Calculated properties

* HfO2 [Pca21], La on Hf's site next to Zr on Hf's site, charge 0, spin 1/2, about C1 symmetry, nucleus: O with 3 Hf at 2.11 to 2.24 Å and 1 La at 2.43 Å, 4.66 Å from the atom with the most spin: DFT-HSE06 (remark: a lower, rearranged state exists; the electron may be partly the host's own) ¹⁷O isotropic hyperfine coupling constant -3.76 MHz, ¹⁷O anisotropic HFCC A$_{aniso}$ (A∥ = A$_{iso}$ + 2A_aniso) -2.95 MHz, oxygen-17 quadrupole coupling constant (QCC) -1.60 MHz, η$_{EFG}$ 0.87, local spin population from Voronoi analysis 0.017 electrons, site-projected net spin of s character (PAW sphere) 0.001 electrons
* conversion of adsorbed CH$_{3}$C(O)$_{2}$CHC(CH$_{2}$)O and adsorbed oxygen into adsorbed CH$_{3}$C(O)$_{2}$CC(CH$_{2}$)O and adsorbed OH on Mo(111): rev-vdW-DF2 (remark: this method missed its lab check) transition-state energy relative to the separately adsorbed reactants 1.63 eV
* cation-anion co-doped m-Hf$_{0.5}$Zr$_{0.5}$O$_{2}$ (P21/c), Y on 6.25% of cation sites, Cl on 3.12% of anion sites, stress-free, one quasi-random Hf15Zr15Y2O62Cl2 cell: r²SCAN+rVV10 (remark: not checked against measurements) B$_{H}$ 172 GPa, isotropic aggregate shear modulus, (G$_{V}$ + G$_{R}$)/2 96 GPa
* TiO$_{2}$(101) (anatase, clean surface), N atom (in C4H12HfN2; bonded to 2 C and Hf) of the adsorbed product of the step Hf(NMe2)3* → Hf(NMe2)2* + NMe2* (earlier: Hf(NMe2)4 dissociates at its bond to NMe2), coverage 0.86 per nm²: r²SCAN ΔSCF on r²SCAN+rVV10 geometries (remark: its lab check passed, but had no case like this; the product may have lower forms) N 1s binding energy (referenced to the vacuum level of the adsorbate-free surface, calibrated to one measured line) 402.96 eV
* 4H-SiC [P63mc], P on Si's site next to S on C's site, 4H polytype, charge +1, Cs symmetry: DFT-r2SCAN interatomic distance d_P–C from the defect P, averaged over 3 adjacent C atoms 1.807 Å, total spin magnetic moment 0 μ_B
* adsorbed AlCl2F on the Al-terminated ZrAl3(110) slab in the D0₂₃ structure: rev-vdW-DF2 (remark: this method missed its lab check) ΔE$_{ads}$ (negative for stable adsorption) -2.31 eV, ΔE$_{f}$ [Al(s), HCl(g), HF(g), H$_{2}$(g) reference] -5.56 eV
* the aqueous conversion of [AsO(C2H3O2)2(OH)2]⁻ (trigonal bipyramidal, singlet, ligand bound by 2 carboxyl O) to [As(C2H3O2)2(OH)4]⁻ (octahedral, singlet, ligand bound by 2 carboxyl O), balanced by liquid water; ligand, in any protonation state: acetate: ωB97M-V/SMD//B3LYP-D4 with no outer waters (remark: not checked against measurements) ΔG° at 25 °C 1.7 kJ/mol
* elementary step CH$_{3}$NH$_{2}$* + * → CH$_{3}$* + NH$_{2}$* on Al-terminated NiAl(100): harmonic transition-state theory on RPBE//rev-vdW-DF2 log10(k$_{1}$/s⁻¹), forward step, T = 200 °C -5.3, log10(k$_{1}$/s⁻¹), forward step, T = 300 °C -2.1, log10(k$_{1}$/s⁻¹), forward step, T = 400 °C 0.3, log₁₀(k_−1/s⁻¹), reverse step, per site with θ = 1 for each reacting adsorbate, T = 300 °C -16.9, log10 of the fraction of gas-phase collisions with the surface that lead to reaction at 300 °C -11.3
* an extra B atom in amorphous Ti42Si8N50, mean over cells, no tunneling: PBEsol + harmonic transition-state theory on rescaled r²SCAN geometries and vibrations (remark: not checked against measurements; a most stable site has a host atom moved to another place, and a lower one may have been missed; mostly host atoms move at a saddle, so the prefactor is poor; the glass itself settled at a site, which makes this unsure; a cell of the glass isn't fully settled; the settled glass's own saddles weren't calculated, which makes the barrier unsure; an unconverged hop may be higher; for H in metallic glasses such barriers are mostly above the measured ones; a learned potential made the glass; may be off by several orders of magnitude) log₁₀[D(25 °C)/(m²/s)] -56.2, log₁₀[D(100 °C)/(m²/s)] -46.2, log₁₀[D(400 °C)/(m²/s)] -28.6
* clean W(110), ordered monolayer of the carboxylic acid C7H5F9O2 (R-COOH → RCOO* + ½ H2, R = 1H,1H,2H,2H-perfluorohexyl), 2.83 molecules per nm², 1 per cell: rev-vdW-DF2 (remark: a carboxylate has bent over, and binds through its carbon too) number of tail bonds in the gauche conformation 0 per cell, number of adsorbate–surface bonds averaged over the molecules 6 per molecule, mean d(O_mol–W_surf) 2.18 Å, mean d(C_mol–W_surf) 2.48 Å
* TS3 of OH⁻ attack on the Si-Si bond of the silicon cluster model Si(SiH$_{3}$)$_{2}$(OH)-SiH$_{3}$ in aqueous solution, 6 further explicit waters, etchant at 1 mol/L, associative path; at this point: H transfer: ωB97M-V/SMD//B3LYP-D4 partial charge on the central Si from IAO population analysis 1.04 e, q$_{IAO}$(leaving Si) -0.03 e
* clean Ir(111), ordered monolayer of the amine C6H7N (R-NH2 → RNH2*, R = phenyl), 5.24 molecules per nm², 2 per cell: optB88-vdW on rev-vdW-DF2 geometries (remark: this kind of calculation missed its lab check; such changes were mostly too negative; noisy by about 0.05 eV; not every molecule is bonded to the surface) coating-induced work function change -2.19 eV
* germanium-doped cubic SrTiO$_{3}$ (space group Pm-3m), 12.5% Ti-site substitution, 2.1×10²¹ cm⁻³, periodic array of neutral dopants, at the undoped r2SCAN lattice, no spin-orbit coupling: DFT-r2SCAN (remark: not checked against measurements) cell volume times rms matrix element of the dopant potential between conduction states separated by 0.80 Å⁻¹ and lying 0.09 eV from the band edge 85 eV Å³
* oxidation of the Ge–Si bond in the SiGe cluster model GeHF$_{2}$-SiH$_{3}$ by HO$_{2}$⁻ in water, 3 further explicit waters, etchant at 1 mol/L, multistep oxidation: PBE0-D3(BJ)/SMD//B3LYP-D4 (remark: this method missed its lab check; the change with temperature is unreliable; counts from a minimum that may not be reached; ωB97M-V's barriers for Ge and SiGe are far above those from measured etch rates) log10(k$_{Eyring}$/s⁻¹) per bond at 80 °C with 1 mol/L etchant 4.2
* rutile germanium(IV) oxide [P4$_{2}$/mnm], N atom occupying an O lattice site, net spin 1 μB at charge 0 and 0 μB at charge -1: DFT-r2SCAN (remark: this method missed its lab check) (0/−) acceptor level above the valence band 1.39 eV, (0/−) acceptor level below the conduction band 1.11 eV
* silylated SiO$_{2}$ (α-cristobalite, (101) face) with 2.4 –OSi(CH₃)₃ and 2.4 residual OH per nm², C atom (in a molecule with no bond to the surface; bonded to H, 2 C and Hf; one of 8 alike) of intact adsorbed Hf(MeCp)2Me(OMe), coverage 0.61 per nm²: PBEsol ΔSCF on r²SCAN+rVV10 geometries (remark: its lab check passed, but had no case like this; one of several forms of this termination) C 1s binding energy (referenced to the vacuum level of the adsorbate-free surface, calibrated to one measured line) 289.05 eV
* Al,Nb-codoped polar orthorhombic HfO$_{2}$ (Pca2₁) with 6.25% Al and 6.25% Nb on the cation sites, clamped to the polar phase's (001) plane at +2% biaxial strain, in its own lowest orientation, one quasi-random Hf28Al2Nb2O64 cell: r²SCAN+rVV10 effective coordination number of oxygen 3.2, average bond length l$_{av}$ of O 2.106 Å
* amorphous ternary oxide containing indium and zinc in a mole ratio of 2 to 1, O atom (bonded to 3 In and 1 Zn; 3.25 Å from the defect) at an O vacancy (charge 0; the missing O was bonded to 4 In; nearest metals In at 1.7 Å, In at 2.4 Å, In at 2.5 Å, In at 2.8 Å and Zn at 3.7 Å): DFT-r2SCAN (remark: such values missed their lab check; a learned potential made the glass; includes a lasting rearrangement of the glass) C_Q(¹⁷O) 1.44 MHz, quadrupolar asymmetry 0.58
* zirconium(IV) silicate [I4$_{1}$/amd], complex formed by a La atom occupying a Zr lattice site and a La atom occupying a Zr lattice site, charge -1, spin 1/2, about Cs symmetry, nucleus: La with 8 O at 2.27 to 2.49 Å, part of the defect, 2.39 Å from the atom with the most spin: r²SCAN on HSE06 geometries local spin population from Voronoi analysis 0.009 electrons
* dimerized Si(100)-(2×1) with one terminal Si-H bond per dimer atom, etch step (*Si)2(*SiH)Si• + Br2(g) → (*Si)2(*SiH)SiBr + Br(g) (the dangling bond taking Br from Br2), 1.18 nm² cell: HSE06-D3(BJ)//r²SCAN+rVV10 with a CCSD(T) cluster correction (remark: not checked against measurements; its electronic state is in doubt) desorption energy of the gas-phase product 0.32 eV
* clean ($\bar{1}$11) face of ZrO$_{2}$ in the monoclinic phase, C atom (bonded to 2 H, C and Al; C-C 1.54 Å, C-Al 2.00 Å) of intact adsorbed AlEt3, coverage 0.75 per nm²: HSE06 ΔSCF on r²SCAN+rVV10 geometries (remark: its lab check passed, but had no case like this) C 1s binding energy (referenced to the vacuum level of the adsorbate-free surface, calibrated to one measured line) 288.48 eV
* the reaction Ru(CO)4* → Ru(CO)3* + CO* on Ru(0001) precovered with 5.9 O per nm², 1.02 nm² cell: optB88-vdW//rev-vdW-DF2 (remark: the same calculation in rev-vdW-DF2 missed its lab check on clean surfaces' barriers; the layer rearranges into a higher form than its reference, and a lower one may exist; the clean surface's value is doubtful) transition-state energy relative to that on the clean surface, both referenced to the gas phase 1.06 eV
* Nb impurity at the Sigma 11 (113) symmetric tilt boundary about [1$\bar{1}$0] in fcc Rh, one solute atom per 0.84 nm²: RPBE (remark: only its sign in r2SCAN was checked against measurements) Δ(2γ_int) per solute atom in the Rice-Wang model, solute at its most stable site on either fracture surface (negative = embrittling) -0.04 eV
* an O vacancy with added H near the interface of HfO2 on GaN(0001), 0.8 Å into the amorphous HfO2 from interface 1, the Ga face, (0001), of GaN against HfO2: HISS (remark: one site in one model; a metastable level in HSE06; the passivant doesn't stay bonded at the defect; includes a wider rearrangement of the stack; the same calculation in HSE06 missed its lab check) +3/+2 CTL relative to the GaN VBM 2.38 eV, +2/+1 CTL relative to the GaN VBM 1.29 eV